Task: estimate the r2SCAN result for MgCd3S4 (Pmn21).
Answer: energy of formation -1.0 eV/atom

Task: estimate the r2SCAN result for Sr2PtTe (Fm-3m).
Answer: energy of formation -1.2 eV/atom

Task: estimate the r2SCAN result for CaLaCd4 (Imm2).
Answer: net moment 0.0 μB/atom

Q: What does r2SCAN give for Y32Si45 (Cmm2) (no spin)?
A: The calculated band gap is 0.0 eV.